| Crystal | Symmetry | System | expt. | Method | Mean lattice thermal conductivity at 300 K by the Boltzmann equation in r2SCAN [W/(m K)] | Lattice thermal conductivity in its worst direction at 300 K by the Boltzmann equation in r2SCAN [W/(m K)] | Ratio of the best direction's lattice thermal conductivity to the worst's at 300 K by the Boltzmann equation in r2SCAN | Mean width of the phonons, as a share of their frequency, at 300 K by the Boltzmann equation in r2SCAN [%] | Share of the lattice thermal conductivity that is tunnelling between modes at 300 K by the Boltzmann equation in r2SCAN [%] |
|---|---|---|---|---|---|---|---|---|---|
| Cu2S | P43212 | temperature: 300 | Cu2S (phase not stated): thermal conductivity = 0.00418 W/(cm K) (293.2 K) | Boltzmann equation in r2SCAN | 1.09 | 0.87 | 1.37 | 6.37 | 20.95 |
| ZnTa2O6 | R3 | temperature: 300 | - | Boltzmann equation in r2SCAN | 2.89 | 2.65 | 1.27 | 4.04 | 18.12 |
| As6Ca5Sn2 | Pbam, orthorhombic | temperature: 300 | - | Boltzmann equation in r2SCAN | 1.27 | 0.85 | 2.41 | 2.70 | 17.00 |
| strontium monogermanide | P212121, orthorhombic | temperature: 300 | - | Boltzmann equation in r2SCAN | 1.64 | 1.16 | 1.74 | 1.61 | 10.39 |
| GeO4W | P21/c, monoclinic | temperature: 300 | - | Boltzmann equation in r2SCAN | 4.71 | 3.85 | 1.45 | 2.39 | 6.85 |